crystal & system & method & remark & core-level Ga 2p3/2 binding energy (from the vacuum level of the adsorbate-free surface, calibrated to one measured line) [eV] \\
\hline
amorphous InGaZnO4 surface with OH at an areal density of 6.9 nm⁻² & surface Ga atom (bonded to 4 O, and to O of the adsorbate; 2.4 Å below the adsorbate-free surface's top heavy atom) beside reacted hexafluoroacetylacetone (enol) (split into C5HF6O2 (on Ga) and H (on O)), coverage 0.86 per nm² & PBEsol ΔSCF on r2SCAN+rVV10 geometries & its lab check passed, but had no case like this; one small patch, and a learned potential made the glass; the surface is metastable, as it has a lower form; its calibration, in a metal, may not carry over; other products may be lower & 1122.11 \\